{"formula": "H₄MgZnO₄", "sg": "No. 12", "case": "-0.75% strain applied along the [010] axis", "xc": "DFT (LDA)", "calculated band gap [eV]": 3.3}
{"formula": "Al₃Sn", "sg": "No. 65", "xc": "DFT-PBE", "density of states within about 0.2 eV of the Fermi level [states/eV per atom]": 0.465}